DFT results

| Formula | Space group | Theory | Result | experiment |
|---|---|---|---|---|
| Co₂Zr | P6₃/mmc, hexagonal | DFT-r2SCAN | Zr magnetic moment -0.36 μB | - |
| Fe₈LaO₂₄Sr₇ | Pm-3m, cubic | r²SCAN+U | Fe magnetic moment 3.56 μB | - |
| La₂O₇Pu₂ | Fd-3m, cubic | DFT-r2SCAN | Pu magnetic moment 3.57 μB | - |
| CrFeNi2 | I-4m2 | DFT-r2SCAN | Cr magnetic moment -2.72 μB; Fe magnetic moment 2.93 μB | - |
| Ni₈PtRh₆ | P-1, triclinic | DFT-r2SCAN | Pt magnetic moment 0.40 μB | - |
| Ag₃Au₁₂Cr | P4/mmm, tetragonal | DFT-r2SCAN | Cr magnetic moment 3.86 μB | - |
| IrNi₂Zr | Pmmn, orthorhombic | DFT-r2SCAN | Zr magnetic moment -0.07 μB; Ni magnetic moment 0.32 μB; Ir magnetic moment 0.16 μB | - |
| Cs₂I₈Pa | C2/m, monoclinic | r²SCAN+rVV10 | Pa magnetic moment 0.10 μB | - |
| K3La3US8 | R-3m | r²SCAN+rVV10 | U magnetic moment 1.89 μB | - |
| Be₁₃Eu | Fm-3c, cubic | DFT-r2SCAN | Eu magnetic moment 6.62 μB | - |
| AgSr₄ | I4/m, tetragonal | DFT-r2SCAN | Ag magnetic moment 0.03 μB | - |
| AmK₄Nb₅O₁₅ | C2/m, monoclinic | DFT-r2SCAN | Am magnetic moment 6.25 μB | - |
| CeCl₆NaSc | C2/c, monoclinic | r²SCAN+U | Ce magnetic moment 1.21 μB; Sc magnetic moment 0.42 μB | - |
| Ga₃RuSc₂ | P6₃/mmc, hexagonal | DFT-r2SCAN | Sc magnetic moment 0.15 μB | - |
| CaF₈Na₂Pu | I-4m2, tetragonal | r²SCAN+U | Pu magnetic moment 3.58 μB | - |
| Sr3Fe2PdO9 | P-3m1 | r²SCAN+U | Fe magnetic moment 3.47 μB; Pd magnetic moment 0.29 μB | - |
| Cl₈Li₂MnTl | P-1, triclinic | r²SCAN+U | Mn magnetic moment 3.81 μB | - |
| H₈IrO₈Sr₂ | P2₁/c, monoclinic | DFT-r2SCAN | Ir magnetic moment 0.50 μB | - |
| CoHfSi | Pnma, orthorhombic | DFT-r2SCAN | Co magnetic moment 0.80 μB | - |
| CaF₈Na₂Pa | I-4m2, tetragonal | DFT-r2SCAN | Pa magnetic moment 0.83 μB | - |
| Cr₂Rb₂Te₆U | C2/m, monoclinic | r²SCAN+rVV10 | Cr magnetic moment 3.21 μB; U magnetic moment 2.20 μB | - |
| RbPtUS3 | Cmcm | DFT-r2SCAN | Pt magnetic moment -0.16 μB; U magnetic moment 1.62 μB | - |
| CrNi₁₄Pt | P4/mmm, tetragonal | DFT-r2SCAN | Cr magnetic moment 2.89 μB; Pt magnetic moment 0.40 μB | - |
| MnNi₃O₁₂Y₄ | P-1, triclinic | r²SCAN+U | Mn magnetic moment 2.70 μB | - |
| Co4RhPt3 | C2/m | DFT-r2SCAN | Rh magnetic moment 0.61 μB | - |
| CuCr2Se4 | Fd-3m | DFT-r2SCAN | Cu magnetic moment -0.16 μB; Cr magnetic moment 2.86 μB; Se magnetic moment -0.16 μB | ordered moment = 2.3179 μB (spinel, for Cr, 298 K, B site) |
| Pt₂SY₆ | P2₁/c, monoclinic | DFT-r2SCAN | Pt magnetic moment 0.03 μB | - |
| Fe₃Pt | Fm-3m, cubic | DFT-r2SCAN | Pt magnetic moment 0.61 μB | Fe3Pt (ordered fcc, Pm-3m): ordered moment = 0.5 μB (for Pt) |
| F₁₂K₂Ni₃Tl | R-3m, rhombohedral | r²SCAN+U | Ni magnetic moment 1.53 μB | - |
| Ce₂Na₂NpS₆ | C2/m, monoclinic | r²SCAN+rVV10 | Ce magnetic moment 0.94 μB; Np magnetic moment 3.00 μB | - |
| CeSc3S6 | P21/m | DFT-r2SCAN | Ce magnetic moment 0.96 μB | - |
| Co₄Fe₃Ir | P4/mmm, tetragonal | DFT-r2SCAN | Co magnetic moment 2.03 μB; Ir magnetic moment 0.89 μB | - |